When an O atom (bonded to 2 In and 2 Zn at 1.90 to 2.20 Å) in amorphous InGaZnO4 of low density (4.75 g/cm³) (defect-free, quenched sample 3) is calculated with r²SCAN with semicore states (remark: such values missed their lab check; a learned potential made the glass), the ¹⁷O QCC (C_Q) is 1.41 MHz.